Calculated properties

We ran r2SCAN molecular dynamics on the recoil ejection of SiO2(OH)2 from the surface of Si0.5Ge0.5(100)-(2×1):H, one H per dimer atom, with an added O areal density of 13.1 nm⁻² (kick along the outward normal to the group SiO2(OH)2 as a whole with ligands that it shared with its neighbours, which has 1 O-Ge and 1 O-Si bonds to the surface and whose Si lies 1.80 Å below the highest atom, 1.22 nm² cell at 0 K, one trajectory after a recoil of 12.43 eV) (remark: may be off, as the trajectory didn't conserve energy well) and found that its gain in potential energy (at 11.8 fs) is 2.37 eV, its gain in potential energy (at 23.8 fs) is 4.80 eV, its gain in potential energy (at 40.3 fs) is 6.97 eV, its gain in potential energy (at 65.54 fs) is 8.21 eV, its gain in potential energy (at 112.96 fs) is 9.20 eV and its gain in potential energy (at 164.82 fs) is 9.27 eV.
We ran r2SCAN molecular dynamics on the recoil ejection of GaF from the surface of GaN(10-10) terminated by one F per surface Ga atom and one H per surface N atom (COM kick to GaF along the outward normal, E_recoil = 11.17 eV, 3 Ga-N bonds to slab, group's Ga at depth 1.60 Å from topmost atom, A_cell = 0.99 nm², T = 0 K, one run) and found that its gain in potential energy (at 155.8 fs) is 8.30 eV.
When one impact of a neutral 25 eV Ar atom on tetragonal α-cristobalite SiO2(101) with a surface OCH3 coverage of 4.9 per nm² (incident along the normal, on a line that passes 2.00 Å from H 1.9 Å above the top and 1.51 Å from H 0.6 Å above the top, slab temperature 0 K, depth below the host's uppermost atom (above it counts as negative)) is calculated with r2SCAN molecular dynamics (remark: the total energy wasn't well conserved; one trajectory, not a mean), the gain in potential energy (at 37.5 fs) is 2.92 eV, the gain in potential energy (at 44 fs) is 2.85 eV, the gain in potential energy (at 66.1 fs) is 6.99 eV, the gain in potential energy (at 93 fs) is 10.66 eV, the gain in potential energy (at 103.2 fs) is 12.77 eV and the gain in potential energy (at 171.6 fs) is 8.77 eV.
We ran r2SCAN molecular dynamics on one impact of a neutral 50 eV Ar atom on dimerized Si(100) (2×1) with a single H chemisorbed on every dimer atom (impact at θi = 75°, aimed 1.98 Å off H lying 1.4 Å above the top and 1.01 Å off H lying 1.4 Å above the top, slab held at 0 K, depths counted downward from the highest host atom, negative above it) (remark: one trajectory, not a mean) and found that its gain in potential energy (at 234 fs) is 11.74 eV and its gain in potential energy (at 274.1 fs) is 11.52 eV.
When the recoil ejection of TiH from the surface of initially bare TiN(100), then modified (added H: 2.8 per nm²) (kick along the outward normal to the group TiH as a whole, which has 5 Ti-N bonds to the surface and whose Ti lies 1.74 Å below the highest atom, 0.71 nm² cell at 0 K, one trajectory after a recoil of 8.873 eV) is calculated with r2SCAN molecular dynamics, the gain in potential energy (at 8.8 fs) is 0.80 eV, the gain in potential energy (at 19.3 fs) is 2.75 eV, the gain in potential energy (at 29.8 fs) is 4.78 eV, the gain in potential energy (at 44.8 fs) is 6.05 eV, the gain in potential energy (at 64.3 fs) is 7.22 eV and the gain in potential energy (at 91.3 fs) is 7.84 eV.
When the recoil ejection of N from the surface of initially bare cubic TaN(100), then modified (added O: 5.2 per nm²) (individual trajectory of nitrogen recoiling perpendicularly outward from 0.81 Å below the slab's highest atom, initial kinetic energy 10.39 eV, 3 N–Ta bonds to the surface, 0 K, 0.77 nm² cell) is calculated with r2SCAN molecular dynamics, the gain in potential energy (at 4.62 fs) is 1.53 eV, the gain in potential energy (at 9.91 fs) is 4.37 eV, the gain in potential energy (at 15.34 fs) is 6.09 eV, the gain in potential energy (at 23.05 fs) is 6.93 eV, the gain in potential energy (at 33.39 fs) is 7.50 eV and the gain in potential energy (at 43.34 fs) is 7.96 eV.
We ran r2SCAN molecular dynamics on one impact of a neutral 5 eV Cl atom on fluorinated monoclinic HfO2(-111) with 18.3 × 10¹⁴ F atoms/cm² (incidence normal to the surface, impact site 0.1 Å from the uppermost Hf atom, passing 0.54 Å from F sitting 1.8 Å above the top and 0.10 Å from Hf sitting at the top, target at 0 K, depths relative to the host's topmost atom, positive down) (remark: the total energy wasn't well conserved; one trajectory, not a mean) and found that its gain in potential energy (at 1.3 fs) is -0.05 eV, its gain in potential energy (at 13.3 fs) is -0.07 eV, its gain in potential energy (at 25.4 fs) is 0.53 eV, its gain in potential energy (at 35.6 fs) is 2.11 eV, its gain in potential energy (at 42.8 fs) is 1.72 eV and its gain in potential energy (at 72 fs) is 2.50 eV.
When one impact of a neutral 50 eV Ar atom on β-Si3N4(0001) with surface densities of 6.0 nm⁻² for NH2 and 6.0 nm⁻² for NH (incident along the normal, on a line that passes 1.55 Å from H 0.1 Å above the top and 0.40 Å from H 0.8 Å below the top, slab at 0 K, depths below the host's highest atom, negative above it) is calculated with r2SCAN molecular dynamics (remark: one trajectory, not a mean), the gain in potential energy (at 211.9 fs) is 14.55 eV and the gain in potential energy (at 252.1 fs) is 9.70 eV.
When the recoil ejection of Pt from the surface of clean (100) surface of platinum (1.23 nm² cell at 0 K, one run after an energy transfer of 7.418 eV knocks the outermost Pt outward along the normal, initially 8 Pt–Pt bonds to the surface) is calculated with r2SCAN molecular dynamics, the gain in potential energy (at 21.64 fs) is 0.67 eV, the gain in potential energy (at 39.55 fs) is 1.50 eV, the gain in potential energy (at 63.12 fs) is 2.67 eV, the gain in potential energy (at 85.58 fs) is 3.78 eV, the gain in potential energy (at 118.26 fs) is 5.09 eV and the gain in potential energy (at 160.26 fs) is 5.98 eV.
We ran r2SCAN molecular dynamics on one impact of a neutral 50 eV Ar atom on Mo(110) + 0.5 ML O (3-fold hollow, 2×1) (incident along the normal, on a line that passes 0.97 Å from Mo 0.1 Å below the top and 1.70 Å from Mo at the top, slab at 0 K, depths below the host's highest atom, negative above it) (remark: one trajectory, not a mean) and found that its gain in potential energy (at 151.9 fs) is 29.33 eV and its gain in potential energy (at 688.1 fs) is 8.00 eV.
We ran r2SCAN molecular dynamics on one impact of a neutral 15 eV Ar atom on free monolayer of h-BN (incident along the normal, aimed at a point 0.1 Å from the middle of the widest gap between the top atoms, on a line that passes 1.35 Å from N at the top and 1.38 Å from B at the top, slab at 0 K, depths below the host's highest atom, negative above it) (remark: one trajectory, not a mean) and found that its gain in potential energy (at 129.5 fs) is 6.35 eV.
We ran r2SCAN molecular dynamics on one impact of a neutral 25 eV Kr atom on WSe2 in the monolayer limit (0° incidence, targeted 0.1 Å from the highest W, straight-line path 1.84 Å from one top-layer Se atom and 1.87 Å from another, 0 K slab, z positive into the surface from the host's highest atom) (remark: one trajectory, not a mean) and found that its gain in potential energy (at 1.3 fs) is -0.03 eV, its gain in potential energy (at 9.8 fs) is 0.11 eV, its gain in potential energy (at 18.5 fs) is 1.06 eV, its gain in potential energy (at 27.5 fs) is 4.87 eV, its gain in potential energy (at 38 fs) is 13.12 eV and its gain in potential energy (at 40.7 fs) is 14.70 eV.
When the recoil ejection of Ru from the surface of clean (10-10) surface of ruthenium (one run with a 11.24 eV kick on the outermost Ru, bonded to the surface by 8 Ru-Ru bonds, 25° from the outward normal at a random open azimuth, 0.92 nm² surface cell at 0 K) is calculated with r2SCAN molecular dynamics, the gain in potential energy (at 12.9 fs) is 1.01 eV, the gain in potential energy (at 25.44 fs) is 2.22 eV, the gain in potential energy (at 41.23 fs) is 3.55 eV, the gain in potential energy (at 56.03 fs) is 4.67 eV, the gain in potential energy (at 75 fs) is 5.76 eV and the gain in potential energy (at 98.89 fs) is 6.70 eV.
When one impact of a neutral 15 eV Ar atom on Cl-covered Cu(111) (9.1 Cl nm⁻², added to the bare surface) (incident along the surface normal, impact point 0.1 Å from the centre of the widest gap among the topmost atoms, path 0.09 Å from Cu at 0.5 Å below the top and 1.39 Å from Cu at 2.5 Å below the top, substrate at 0 K, depths relative to the highest host atom, positive downward) is calculated with r2SCAN molecular dynamics (remark: one trajectory, not a mean), the gain in potential energy (at 1.3 fs) is -0.06 eV, the gain in potential energy (at 8.9 fs) is -0.03 eV, the gain in potential energy (at 16.6 fs) is 0.16 eV, the gain in potential energy (at 24.3 fs) is 1.10 eV, the gain in potential energy (at 34.9 fs) is 10.26 eV and the gain in potential energy (at 60.2 fs) is 6.47 eV.
We ran r2SCAN molecular dynamics on the recoil ejection of Zr from the surface of fluorinated m-ZrO2(001) (7.5 bridging F nm⁻²) (Zr launched straight out along the surface normal, E_recoil = 13.94 eV, 4×Zr-O + 2×Zr-F bonds, 1.14 Å under the highest atom, A = 1.07 nm², T = 0 K, one run) and found that its gain in potential energy (at 9.81 fs) is 1.93 eV, its gain in potential energy (at 21.28 fs) is 3.73 eV, its gain in potential energy (at 34.53 fs) is 5.34 eV, its gain in potential energy (at 47.63 fs) is 6.89 eV, its gain in potential energy (at 68.25 fs) is 8.97 eV and its gain in potential energy (at 98.56 fs) is 9.45 eV.
When the recoil ejection of C from the surface of 4H-SiC(0001), with one H on each top Si atom (kick 25° from the outward normal at a random open azimuth to the C atom, which has 4 C-Si bonds to the surface and lies 2.10 Å below the highest atom, 0.98 nm² cell at 0 K, one trajectory after a recoil of 19.69 eV) is calculated with r2SCAN molecular dynamics, the gain in potential energy (at 35.49 fs) is 14.45 eV, the gain in potential energy (at 47.46 fs) is 16.06 eV, the gain in potential energy (at 60.97 fs) is 16.69 eV and the gain in potential energy (at 77.66 fs) is 16.13 eV.
We ran r2SCAN molecular dynamics on one impact of a neutral 50 eV Ar atom on free sheet of graphene (55° off normal, 0 K slab, initial line of flight 1.92 and 1.27 Å from two C atoms of the top layer, depth z positive into the slab from the outermost host atom) (remark: one trajectory, not a mean) and found that its gain in potential energy (at 0.8 fs) is -0.03 eV, its gain in potential energy (at 5 fs) is 0.03 eV, its gain in potential energy (at 9.2 fs) is 0.27 eV, its gain in potential energy (at 13.4 fs) is 1.13 eV, its gain in potential energy (at 17.6 fs) is 3.55 eV and its gain in potential energy (at 21.9 fs) is 7.26 eV.
When one impact of a neutral 25 eV Ar atom on reconstructed F-terminated amorphous Al2O3 (incidence ⊥ surface, Al 0.41 Å off the incident axis at depth 1.6 Å, O 1.94 Å off it at depth 0.8 Å, slab T = 0 K, depth from the top host atom (+ below, − above)) is calculated with r2SCAN molecular dynamics (remark: one trajectory, not a mean; a learned potential made the glass), the gain in potential energy (at 240.5 fs) is 9.25 eV.